First-principles data

Crystal & Symmetry & Method & Remark & Formation enthalpy [eV atom⁻¹] \\
\hline
BaCuSi & No. 194 & rMS-RPBEl & - & -0.2 \\
Fe$_6$NO & No. 148 & LDA & doubtful: it includes the strain energy of another functional's geometry & -0.2 \\
KAgO$_2$ & No. 47 & r²SCAN & - & -0.8 \\
Mg$_3$Cu$_4$Sn & No. 139 & PET-OMat-S (machine-learned potential) & - & -0.1 \\
Ti$_4$CrFe$_3$ & No. 123 & PET-OMat-S (machine-learned potential) & - & -0.3 \\
C$_6$Cl$_4$F$_8$N$_2$O$_6$ & No. 2 & HSE06+D3(BJ) & - & -0.8 \\
Sb2InSn & P4/mmm & PBEsol+D3(BJ)-ATM+SOC & - & 0.0 \\
SrNbSb2 & R-3m & PET-OMAD-S (machine-learned potential) & - & -0.4 \\